DFT results

Formula; Symmetry; System; Method; Remark; Result
Ag2InGaSe4(102) surface; I-4, #82; outermost layer Se, subsurface Ag2InGaSe2; r²SCAN+rVV10; -; "mean specific surface energy 0.51 J/m²; ESS − EV (filled surface states) 0.13 eV; mean direction-averaged surface stress (tensile positive) 0.4 N/m"
AgCuHgSnTe4(001) surface; I-4, #82; outermost layer 2 Te, subsurface AgCu; r²SCAN+rVV10; -; E_vac − EF 5.26 eV
scheelite LuNbO4; I41/a; Lu on Nb's site; r²SCAN with HSE06 band edges; further charges may be stable; "number of singly occupied orbitals in the +1 charge state 1; number of singly occupied orbitals in the -1 charge state 1; number of singly occupied orbitals in the -2 charge state 0.00"
Zn2TeSe; P-4m2, #115; Te vacancy defect; r²SCAN+rVV10 with HSE06 band edges; -; "(0/2+) charge transition level above the VBM 0.79 eV; (0/2+) charge transition level below the CBM 1.20 eV; (2-/0) charge transition level above the VBM 1.50 eV; (2-/0) charge transition level below the CBM 0.48 eV"